Calculated properties

Y₂Mg₄Ca₃(11-20) slab (P-3m1), d_slab = 11.0 Å / r2SCAN+SOC / vacuum work function 3.3 eV
PdSrSb(11-20) slab (P6₃/mmc), d_slab = 9.0 Å / r2SCAN / vacuum work function 4.0 eV